chalcopyrite magnesium silicon nitride by r2SCAN+D3(BJ) (remark: doubtful: it includes the strain energy of another functional's geometry) -> energy relative to the Pna21 structure 32.78 meV/atom
alpha-cristobalite SiO2 (space group P41212) by non-SCC DFTB (tight binding) -> energy relative to the Pna21 structure 0.020 meV/atom
ZnCl2 (space group I-42d) by LDA -> energy relative to the Pna21 structure -2.60 meV/atom
chalcopyrite MgSiSb₂ by PET-OMAD-S (machine-learned potential) -> energy relative to the Pna21 structure 0.470 meV/atom